Computed values

Formula, Space group, System, Method, Remark, Result
Al2Sc, Fd-3m, "free-standing 0.95 nm diameter [110] nanowire, 21 atoms per repeat, as Al14Sc7", PBEsol on rescaled r2SCAN geometries, this method missed its lab check on elements' work functions; the density wasn't fully converged, work function 3.89 eV
initially clean Al(100) surface with F at a coverage of 9.4 × 10¹⁴ cm⁻², -, "recoil ejection of F from the surface, outermost F coordinated to 1 Al of the surface, one run after a 8.417 eV kick straight out along the normal, lateral cell area 1.27 nm², 0 K", r2SCAN molecular dynamics, -, greatest force pulling the F back 4.47 eV/Å; rise of the F at the greatest force 0.62 Å; angle of its flight from the normal (as the F comes clear) 20 degrees; kinetic energy of its lateral motion (as the F comes clear) 0.14 eV; kinetic energy of the slab (as the F comes clear) 0.67 eV; largest displacement in the slab (as the F comes clear) 0.52 Å
V_O + N near the interface of a-SiO2 on a-InGaZnO4, -, "z = 0.3 Å into amorphous SiO2, with z = 0 at interface 1", HISS, one site in one model; a metastable level in HSE06; the defect moves or rebonds away from this site; includes a wider rearrangement of the stack; the same calculation in HSE06 missed its lab check, transition level above valence band of amorphous InGaZnO4 (+3/+2) 2.70 eV
H interstitial in amorphous In-Si-O (In:Si = 5:1), -, sample average, HISS + transition-state theory with r2SCAN prefactors, "a learned potential made the glass; the activation energy is too high, to judge by measurements on In-Ga-Zn oxides", "activation energy of the defect's diffusivity (charge +1, 100 to 400 °C) 1.41 eV"
silicon (Si), Fd-3m, "Ca interstitial at the interstitial-type Frank partial dislocation, Burgers vector 1/3⟨111⟩, line along ⟨110⟩, fault plane (111), core structure: 5/7 ring, with every atom fourfold, one defect per 15.4 Å of line", r²SCAN, this method missed its lab check, "binding energy to the dislocation (positive if they attract, Fermi level 0.16 eV above the valence band) 1.95 eV; binding energy to the dislocation (positive if they attract, Fermi level 0.42 eV above the valence band) 2.08 eV"
vapor-phase conversion of YCl3 and SiH2I2 into YCl2I and SiH2ClI by exchange of ligands, -, -, r2SCAN-D4//ωB97X-D3(BJ), not checked against measurements, "activation enthalpy at 298 K (from separated reactants, singlet path) 7.3 kJ/mol"
"amorphous mixed oxide of indium, gallium and zinc in the atomic proportions 1:1:4", -, "Zn atom (bonded to 3 O and 1 H; to 4 O without the defect; 1.80 Å from the defect) at an O vacancy holding one H (charge -1; as H on metal; the missing O was bonded to 1 In, 1 Ga and 2 Zn; nearest metals Ga at 1.9 Å, Zn at 2.1 Å, In at 2.4 Å, Zn at 2.6 Å and In at 3.3 Å)", LAK on r2SCAN geometries, "such values missed their lab check; a learned potential made the glass; it may ionize in a larger cell; metals trap two of the electrons, and in HSE06 such forms are almost never as stable as charge +1", quadrupole coupling C_Q of ⁶⁷Zn -24.4 MHz
monoclinic HfO2, P21/c, "N on O's site next to N on O's site, on the O site with 3 Hf neighbours at a mean 2.08 Å and the O site with 3 Hf neighbours at a mean 2.08 Å, net spin 2 μB at charge +2 and 1 μB at charge +1", r²SCAN, the spin is unsure; such values missed their lab check, emission width at 0 K (electron capture at charge +2) 0.53 eV
zinc-blende CdTe, F-43m, "Zn on Cd's site, in its lowest form at each charge", DD-r2SCAN, not checked against measurements, isotropic principal value of the elastic dipole (positive if it expands the crystal) (charge 0) -3.7 eV
a bilayer of BiTeBr (Te-Bi-Br from the bottom) on BiTeBr (Br-Bi-Te from the bottom) in AcB CbA stacking, -, "sites lettered from the bottom, anions in capitals", r2SCAN+rVV10, not checked against measurements, valence band maximum relative to the vacuum above (at Γ) -6.402 eV; share of the valence band maximum on layer 1 from the bottom 50 %; share of the valence band maximum on layer 2 from the bottom 50 %; conduction band minimum relative to the vacuum above (at Γ) -4.832 eV; share of the conduction band minimum on layer 1 from the bottom 50 %; share of the conduction band minimum on layer 2 from the bottom 50 %
a free-standing (011) film of 8 cation layers cut from monoclinic (P21/c) Hf0.5Zr0.5O2, -, "Hf and Zr in alternate planes, with 3 × (O added as a peroxide) on each face per 38 Å² cell", r2SCAN+rVV10, not checked against measurements, mean cation Bader charge in cation layer 1 (counted from the face with the higher vacuum level) 2.60 e; mean cation Bader charge in cation layer 2 (counted from the face with the higher vacuum level) 2.63 e; mean cation Bader charge in cation layer 3 (counted from the face with the higher vacuum level) 2.67 e; mean cation Bader charge in cation layer 4 (counted from the face with the higher vacuum level) 2.66 e; mean cation Bader charge in cation layer 5 (counted from the face with the higher vacuum level) 2.66 e; mean cation Bader charge in cation layer 6 (counted from the face with the higher vacuum level) 2.67 e
Mo((CH3)3CNH2)((CH3)3CN)(NH) adsorbed on Mo/N-terminated β-Mo2N(001), -, -, rev-vdW-DF2, -, shortest bond from adsorbate H to surface Mo 2.10 Å
SnAg3, Pmmn, "D0a, axes ordered b < c < a, shear system (010)[100] with the remaining five stress components relaxed", r²SCAN, -, strain energy (at 1.4% shear strain) 0.4 meV/atom; strain energy (at 3.5% shear strain) 2.3 meV/atom; strain energy (at 7% shear strain) 9.0 meV/atom; strain energy (at 8.8% shear strain) 13.6 meV/atom; strain energy (at 9.6% shear strain) 16.3 meV/atom; strain energy (at 10.5% shear strain) 19.0 meV/atom
Co transport along the (10-11)/[1-210] symmetric tilt grain boundary in hexagonal close-packed Ru, -, -, PBEsol, the same calculation in r2SCAN missed its lab check, "activation energy including any defect formation (along [1-210]) 4.27 eV; activation energy including any defect formation (along [10-1-2]) 4.87 eV; activation energy in the easiest direction minus the bulk's -0.92 eV; activation energy in the easiest direction minus the bulk's, plus the segregation energy -1.36 eV"
MgZn7Se8, F-43m, "Cu on Mg's site, an ordered alloy", DD-RSH-CAM, this method missed its lab check on levels, zero phonon line (electron capture at charge 0) 1.30 eV; relaxation energy (electron capture at charge 0) 0.20 eV; mean phonon energy (electron capture at charge 0) 25 meV; lower bound on the Huang Rhys factor (electron capture at charge 0) 7.9; classical barrier to nonradiative capture (electron capture at charge 0) 1.54 eV; emission peak if radiative (electron capture at charge 0) 1.10 eV
amorphous oxide of In and Zn in the atomic ratio 1:1, -, "O atom (bonded to 2 In and 2 Zn; 3.84 Å from the defect) at interstitial H (charge +1; as a hydroxyl; nearest metals In at 2.6 Å, Zn at 2.6 Å, In at 2.6 Å, In at 2.7 Å and In at 3.2 Å)", HSE06 on r2SCAN geometries, such values missed their lab check; a learned potential made the glass, quadrupole coupling C_Q of ¹⁷O 2.26 MHz